First-principles data

The band of the antisymmetric Si-O stretch of O bonded to two Si (one mode per cell) at the reacting site after the step O-H* + SiMe3Cl → O-SiMe2Cl* + CH4 on α-cristobalite SiO2(101) with 4.9 single silanols per nm² (1.6 nm² cell) was studied in PBEsol (remark: not checked against measurements; the product may have lower forms; rough, from few k-points), where its infrared intensity (per cell, summed over both in-plane directions) equals 25 km/mol. Within r2SCAN+rVV10 on r2SCAN geometries, amorphous Ta2O5 with one added Ge atom (charge state 0, ground-state site in each structural model, averaged over models) (remark: not checked against measurements; a learned potential made the glass; the glass settled further in some cells) is found to have a solution energy (against bulk Ge) of 1.80 eV and a solution energy (against a free Ge atom) of -2.26 eV. the aqueous cleavage of the Sn-O bond of SnF3-OSn(OH)3 (a cluster model of SnO2) by HF2⁻ (3 further explicit waters, etchant at 1 mol/L, a path on which the metal first binds the new group) was studied in r2SCAN-D4/SMD//B3LYP-D4 (remark: this method missed its lab check; includes the metal's uptake of water; the metal may hold too few waters; forms with a further bridge, which can be much lower, were left out), where its Gibbs energy of the reactant complex relative to the separated reactants (25 °C) equals -180.3 kJ/mol, its Gibbs energy of the first transition state relative to the separated reactants (Sn-F forms and H transfer, 25 °C) equals -136.4 kJ/mol, its Gibbs energy of the first intermediate relative to the separated reactants (with the bond whole and a new group other than water on the metal, 25 °C) equals -219.0 kJ/mol, its Gibbs energy of the second transition state relative to the separated reactants (Sn-F forms, Sn-O breaks and H transfer, 25 °C) equals -148.6 kJ/mol, its Gibbs energy of the second intermediate relative to the separated reactants (with the bond whole and a new group other than water on the metal, 25 °C) equals -233.8 kJ/mol and its Gibbs energy of the third transition state relative to the separated reactants (Sn-O breaks, 25 °C) equals -153.7 kJ/mol. A Sn-for-Al substitution in magnesium aluminium oxide spinel was studied in r2SCAN with HSE06 band edges (remark: the host's gap may be too narrow; this method missed its lab check), where its transition level above valence band (+1/-1) equals 5.57 eV and its transition level below conduction band (+1/-1) equals 1.61 eV.